Simulation summary

Within r²SCAN+rVV10, hydroxylated β-Ga2O3(010) (starting terminal/bridging OH = 5.8/5.8 nm⁻²) with F substituting for OH at a coverage of 5.8 F nm⁻² (periodic surface cell, 1.37 nm² in area) (remark: from a provisional projection) is found to have a mean ICOHP per F-Ga bond, added F with 1 Ga neighbors of -6.67 eV and an average F–Ga ICOBI of added F atoms coordinated to 1 Ga of 0.60.